Computed values

Crystal & Case & Functional & Remark & Binding energy of F relative to interstitial F at 5.8 Å into the amorphous In$_{2}$O$_{3}$, positive for bound, E$_{F}$ at the a-In$_{2}$O$_{3}$ VBM [eV] & Fluorine binding energy with respect to interstitial F 5.8 Å into amorphous In$_{2}$O$_{3}$ (positive = bound), Fermi level in the middle of the amorphous In$_{2}$O$_{3}$ band gap [eV] & Binding energy (positive if bound) relative to interstitial F 5.8 Å into the amorphous In$_{2}$O$_{3}$, Fermi level at the CBM of amorphous In$_{2}$O$_{3}$ [eV] \\
\hline
N on O's site with added F near the interface of amorphous HfO2 on amorphous In2O3 & 0.6 Å into the amorphous In2O3 from interface 1 & r²SCAN & one site in one model; includes a wider rearrangement of the stack; an unsure charge correction; the defect moves or rebonds away from this site; its depth differs with its charge; not checked against measurements & 0.84 & 0.84 & 0.84 \\